Computed values

amorphous phase of In-Ga-Zn-O with 2:1:1 cation stoichiometry, metal atom (of those within 4 Å) whose 1s level changes most at an O vacancy (charge +2) | DFT (r2SCAN) (remark: such values missed their lab check; a learned potential made the glass; some sites include a lasting rearrangement of the glass) | magnitude of the ⁷¹Ga quadrupole coupling constant C_Q, averaged over 4 sites where the metal is Ga 26.9 MHz | magnitude of the weakest ⁷¹Ga NMR quadrupolar coupling C_Q among 4 such Ga sites 12.1 MHz | highest gallium-71 quadrupolar coupling magnitude C_Q across 4 sites where the atom is gallium 39.6 MHz | 1σ dispersion of the absolute quadrupole coupling constant C_Q of gallium-71 over 4 sites occupied by gallium 14.1 MHz
InGaZnO₄ in a low-density amorphous state at 5.53 g/cm³, metal with a share of the trapped electrons at interstitial H (charge -1; with two electrons trapped on metals) | HSE06 on r2SCAN geometries (remark: such values missed their lab check; a learned potential made the glass; some sites may ionize in a larger cell; most sites include a lasting rearrangement of the glass; most sites are probably less stable than at charge +1) | magnitude of the ⁷¹Ga quadrupole coupling constant C_Q, averaged over 7 sites where the metal is Ga 31.0 MHz | magnitude of the weakest ⁷¹Ga NMR quadrupolar coupling C_Q among 7 such Ga sites 15.5 MHz | highest gallium-71 quadrupolar coupling magnitude C_Q across 7 sites where the atom is gallium 60.4 MHz | 1σ dispersion of the absolute quadrupole coupling constant C_Q of gallium-71 over 7 sites occupied by gallium 16.1 MHz
amorphous indium-gallium oxide (1:5 In:Ga), nearest metal to an H on metal at an O vacancy holding two H (charge 0) | HSE06 on r2SCAN geometries (remark: such values missed their lab check; a learned potential made the glass) | magnitude of the ⁷¹Ga quadrupole coupling constant C_Q, averaged over 4 sites where the metal is Ga 26.4 MHz | magnitude of the weakest ⁷¹Ga NMR quadrupolar coupling C_Q among 4 such Ga sites 14.0 MHz | highest gallium-71 quadrupolar coupling magnitude C_Q across 4 sites where the atom is gallium 35.1 MHz | 1σ dispersion of the absolute quadrupole coupling constant C_Q of gallium-71 over 4 sites occupied by gallium 8.9 MHz
amorphous phase of In-Ga-Zn-O with 1:3:2 cation stoichiometry, metal with a share of the trapped electrons at an O vacancy holding one H (charge -1; with two electrons trapped on metals) | DFT (r2SCAN) (remark: such values missed their lab check; a learned potential made the glass; some sites may ionize in a larger cell; some sites aren't minima in HSE06; some sites include a lasting rearrangement of the glass; most sites are probably less stable than at charge +1) | magnitude of the ⁷¹Ga quadrupole coupling constant C_Q, averaged over 14 sites where the metal is Ga 22.2 MHz | magnitude of the weakest ⁷¹Ga NMR quadrupolar coupling C_Q among 14 such Ga sites 12.8 MHz | highest gallium-71 quadrupolar coupling magnitude C_Q across 14 sites where the atom is gallium 31.5 MHz | 1σ dispersion of the absolute quadrupole coupling constant C_Q of gallium-71 over 14 sites occupied by gallium 6.4 MHz
amorphous gallium-zinc oxide (2:1 Ga:Zn), metal with a share of the trapped electrons at interstitial H (charge -1; with two electrons trapped on metals) | DFT (r2SCAN) (remark: such values missed their lab check; a learned potential made the glass; most sites include a lasting rearrangement of the glass; most sites are probably less stable than at charge +1) | magnitude of the ⁷¹Ga quadrupole coupling constant C_Q, averaged over 7 sites where the metal is Ga 27.3 MHz | magnitude of the weakest ⁷¹Ga NMR quadrupolar coupling C_Q among 7 such Ga sites 20.9 MHz | highest gallium-71 quadrupolar coupling magnitude C_Q across 7 sites where the atom is gallium 34.1 MHz | 1σ dispersion of the absolute quadrupole coupling constant C_Q of gallium-71 over 7 sites occupied by gallium 4.4 MHz